CuSc₂Si₃ [Fmmm]
functional: DFT (r2SCAN)
density: 4.00 g/cm³
formation energy with respect to competing phases: 17 meV per atom
E_coh: 4.97 eV/atom
electronic DOS g(EF): 0.29 per eV per atom

CsCdNO₃Cl₂ [P6₃/mmc]
functional: r2SCAN+rVV10
density: 3.36 g/cm³
formation energy with respect to competing phases: 33 meV per atom
E_coh: 3.48 eV/atom

antiperovskite Ce3AlN [Pm-3m]
functional: DFT (r2SCAN)
density: 6.39 g/cm³
formation energy with respect to competing phases: -25 meV per atom
E_coh: 4.94 eV/atom
electronic DOS g(EF): 0.87 per eV per atom

Zr₃SiO [Cmcm]
functional: DFT (r2SCAN)
density: 6.40 g/cm³
formation energy with respect to competing phases: 17 meV per atom
E_coh: 6.55 eV/atom
electronic DOS g(EF): 0.33 per eV per atom

Cu₄Mg₉ [I4/mmm]
functional: DFT (r2SCAN)
density: 3.37 g/cm³
formation energy with respect to competing phases: 64 meV per atom
E_coh: 2.41 eV/atom
electronic DOS g(EF): 0.23 per eV per atom

HfZrN2 [P4/mmm]
functional: DFT (r2SCAN)
density: 10.46 g/cm³
formation energy with respect to competing phases: 64 meV per atom
E_coh: 7.31 eV/atom
electronic DOS g(EF): 0.31 per eV per atom

ZnFe₃Sb₈ [P2/m]
functional: DFT (r2SCAN)
density: 7.61 g/cm³
formation energy with respect to competing phases: 114 meV per atom
E_coh: 2.90 eV/atom
electronic DOS g(EF): 0.33 per eV per atom

MgCu₂GeTe₄ [I4̄2m]
functional: r2SCAN+rVV10
density: 5.44 g/cm³
formation energy with respect to competing phases: 31 meV per atom
E_coh: 3.33 eV/atom

Ni₃Hf₃Sb₄ [I4̄3d]
functional: DFT (PBEsol)
density: 10.99 g/cm³
formation energy with respect to competing phases: -9 meV per atom

SnAuCsSe₃ [C2/m]
functional: r2SCAN+rVV10
density: 5.70 g/cm³
formation energy with respect to competing phases: 17 meV per atom
E_coh: 3.36 eV/atom

Al₈FeSi₇O₂₈ [P1]
functional: PBE0
density: 3.22 g/cm³
formation energy with respect to competing phases: 63 meV per atom

BeZnTe₂ [P4̄m2]
functional: DFT (r2SCAN)
density: 5.36 g/cm³
formation energy with respect to competing phases: 19 meV per atom
E_coh: 2.95 eV/atom